First-principles data

| Crystal | Space group | System | Method | Remark | Specific surface energy [J/m²] |
|---|---|---|---|---|---|
| orthorhombic Ni2SnSb | Pbcm, no. 57 | (100) facet, 7.9 Å film | r2SCAN meta-GGA | - | 1.34 |
| tetragonal NiZnAs | P4/nmm, no. 129 | (001) facet, 11.0 Å film | DFT-LDA | doubtful: it includes the strain energy of another functional's geometry | 1.14 |
| cubic LaYRuCu | F-43m, no. 216 | (110) facet, 9.8 Å film | HSE06 hybrid DFT | doubtful: it includes the strain energy of another functional's geometry | 0.96 |
| tetragonal WIr2Ga | P4/mmm, no. 123 | (110) facet, 6.0 Å film | HSEsol+SOC | doubtful: it includes the strain energy of another functional's geometry | 3.10 |
| AgAl | Fd-3m | (001) surface, 4.0 Å film | MS-PBEl | doubtful: it includes the strain energy of another functional's geometry | 1.07 |
| rhombohedral In5Bi | R32, no. 155 | (10-10) facet, 6.6 Å film | r2SCAN meta-GGA | doubtful: the cells may differ in a second way, such as a distortion that only some of them made, so their differences needn't come from the stated change | 0.28 |
| Ag5Cu | P4/mmm | (110) surface, 8.1 Å film | HISS | doubtful: it includes the strain energy of another functional's geometry | 0.91 |
| cubic Mn2ZnGa | Fm-3m, no. 225 | (110) facet, 4.1 Å film | DFT (PBEsol) | doubtful: this method may have relaxed the cell to another structure than the given one | 1.70 |
| AlB2-type yttrium diboride | - | (10-11) facet, 6.8 Å film | r²SCAN+D3(BJ) | - | 2.13 |
| trigonal V2Ru | P-3m1, no. 164 | (10-11) facet, 10.7 Å film | r²SCAN+D3(BJ) | - | 3.79 |
| monoclinic aluminium arsenate | P21, no. 4 | (100) facet, 8.9 Å film | AM05 | doubtful: it includes the strain energy of another functional's geometry | 1.74 |
| famatinite-type In0.25Ga0.75N | - | (100) facet, 9.3 Å film | r2SCAN meta-GGA | - | 2.34 |
| tetragonal Cd4MnS4Se | I-4, no. 82 | (100) facet, 18.3 Å film | HSE06 hybrid DFT | - | 0.75 |
| Ba2H3I | P-3m1 | (11-20) surface, 8.9 Å film | HSE06 hybrid DFT | - | 0.35 |
| orthorhombic Y6RuRh5 | Cmmm, no. 65 | (010) facet, 14.3 Å film | r2SCAN meta-GGA | - | 1.44 |
| tetragonal YPt2Cu | I4/mmm, no. 139 | (100) facet, 4.1 Å film | DFT (PBEsol) | - | 1.66 |
| trigonal ZrNiAuAl | P-3m1, no. 164 | (10-10) facet, 14.7 Å film | HSE06 hybrid DFT | doubtful: it includes the strain energy of another functional's geometry | 2.16 |
| Fe2Co2Ni | I4mm | (100) surface, 7.4 Å film | HSE06 hybrid DFT | doubtful: it includes the strain energy of another functional's geometry | 2.16 |
| trigonal ordered In0.25Al0.75P0.25As0.75 | P3m1, no. 156 | (11-20) facet, 10.1 Å film | HSE06 hybrid DFT | - | 0.62 |
| tetragonal Al2SiSe | I-42d, no. 122 | (110) facet, 10.1 Å film | HSE03 | doubtful: it includes the strain energy of another functional's geometry | 0.75 |
| tetragonal Nb5Cu | P4/mmm, no. 123 | (110) facet, 7.0 Å film | HSE06 hybrid DFT | doubtful: it includes the strain energy of another functional's geometry | 2.36 |
| TlSe-type TlInTe2 | I4/mcm | (101) surface, 10.8 Å film | rSCAN | doubtful: it includes the strain energy of another functional's geometry | 0.37 |
| trigonal Ca6Sn2O | P-3m1, no. 164 | (10-11) facet, 12.3 Å film | r²SCAN+D3(BJ)-ATM | - | 0.93 |
| orthorhombic YIr2B2 | Fddd, no. 70 | (010) facet, 4.6 Å film | DFT-LDA | doubtful: it includes the strain energy of another functional's geometry | 2.38 |